We ran r2SCAN on SnScTe [P4/nmm] (ε_biax = +0.5% in the (001) plane) and found that its volume per atom is 25.5 Å^3/atom.